crystal, system, theory, remark, surface preparation energy (distortion to the adsorption geometry) [eV], E(adsorbate in adsorbed geometry) − E(relaxed free adsorbate) [eV], adsorbate-surface interaction energy relative to the deformed fragments [eV], dispersion component of the adsorption energy from the nonlocal correlation functional [eV], ΔE_ZPE on adsorption [eV], highest harmonic vibrational frequency of the adsorbate [cm⁻¹]
SiI4 adsorbed on α-cristobalite SiO2(101) with 2.4 OSiMe3 and 2.4 OH per nm², "coverage 0.61 per nm², intact", r²SCAN+rVV10, "distant slab atoms move, so it may depend on the cell's size; one of several forms of this termination", 0.05, 0.01, -0.57, -0.47, 0.01, 407
GeH4 adsorbed on a β-Si3N4(0001) surface terminated with 6.0 OH nm⁻² and 6.0 NH nm⁻², "molecular adsorbate, areal density 0.67 nm⁻²", r²SCAN+rVV10, "the surface is metastable, as it has a lower form", 0.01, 0.01, -0.29, -0.18, 0.05, 2180